When Co2TiAsP (P3m1) (3 + 3 superlattice) is calculated with DFT (PBEsol), the formation energy is -0.70 eV/atom.
We ran hybrid DFT (HSE06) on Al2PBi (R-3m) (remark: doubtful: it includes the strain energy of another functional's geometry) and found that its formation energy is -0.09 eV/atom.
When HfRuGe (P-6m2) is calculated with MACE-MPA-0 (machine-learned potential), the formation energy is -0.57 eV/atom.
We ran DFT (PBEsol) on GaAlAg2S4 (I-4) (1 + 1 superlattice) and found that its formation energy is -0.64 eV/atom.
We ran DFT (PBEsol) on Sn2Ir2SeS (P-1) (4 + 4 superlattice) and found that its formation energy is -0.47 eV/atom.
When NbW2Al (P4/mmm) is calculated with hybrid DFT (HSE06), the formation energy is 0.08 eV/atom.
We ran DFT (r2SCAN) on Cd3Mg3SeSTe4 (Cm) (1 + 1 superlattice) and found that its formation energy is -0.92 eV/atom.
We ran GAM on SrBaOTe (Pma2) (2 + 2 superlattice) and found that its formation energy is -1.87 eV/atom.